DFT results

1. cubic GdB6 [Pm-3m]: GGA-PBE heat of formation -0.46 eV atom⁻¹
2. orthorhombic ordered Zr0.25Ti0.75O2 [C222], uniaxial strain ε = +1.5% along [001]: GFN1-xTB (tight binding) strain energy per atom 1.221 meV/atom, uniaxial stress (tension positive) 2.352 GPa